First-principles data

optB88-vdW//rev-vdW-DF2 run on MoCl4* → MoCl3* + Cl* on Mo(110) (remark: this method puts whole depositions too far uphill) finished: ΔE_rxn (species adsorbed separately) = 0.23 eV
optB88-vdW//r2SCAN+rVV10 run on bare Ru(0001), reaction SiMe2(nOct)(NMe2) → SiMe2(nOct)* + NMe2* (SiMe2(nOct)(NMe2) = (dimethylamino)dimethyl(octyl)silane), 1.57 nm² cell (remark: not checked against measurements) finished: reaction energy before product desorption, relative to the separated reactants, with the surface annealed = -2.41 eV